{"formula": "tetragonal Rb", "sg": "No. 141", "xc": "r²SCAN", "heat of formation [eV atom⁻¹]": 0.06}
{"formula": "hexagonal Cr2P", "sg": "No. 189", "xc": "r²SCAN", "heat of formation [eV atom⁻¹]": -0.41}